Calculated properties

one-shot HSE06 on r2SCAN+rVV10 orbitals and geometries run on free-standing (101) slab of polar orthorhombic (Pca21) HfO2 with 8 cation layers, bare slab, polar direction along c (remark: not checked against measurements; includes the effect of the field from its faces' net charge; it may have no barrier to the lower form; only metastable) finished: excess energy per surface area (mean of both faces, relative to the crystal) = 1.931 J/m², energy relative to the bulk monoclinic (P21/c) phase = 620.2 meV per cation
HSE06 on r2SCAN+rVV10 geometries run on slab model of the orthorhombic Pbcn ZrO2 (101) surface (free-standing, 5 cation layers), pristine surface, indexed using lattice parameters 5.0, 5.6 and 5.2 Å (remark: not checked against measurements; the Pbcn crystal isn't quite a minimum; the film left that phase as it relaxed, and what it became depends on the search) finished: excess energy per surface area (mean of both faces, relative to the crystal) = 1.491 J/m², energy relative to the bulk monoclinic (P21/c) phase = 866.8 meV per cation, magnitude of the difference between its faces' vacuum levels = 1.06 eV
LDA on r2SCAN+rVV10 geometries run on free-standing Hf0.5Zr0.5O2 slab (parent phase: tetragonal P42/nmc, orientation: (100), cation layers: 8), indexed on a 3.6 × 3.6 × 5.2 Å cell, Hf and Zr in alternate planes, in-plane lattice relaxed, with areas as cut, bare (remark: not checked against measurements; the film left that phase as it relaxed, and what it became depends on the search) finished: excess energy per surface area (mean of both faces, relative to the crystal) = 1.027 J/m², energy relative to the bulk monoclinic (P21/c) phase = 381.8 meV per cation, magnitude of the difference between its faces' vacuum levels = 0.00 eV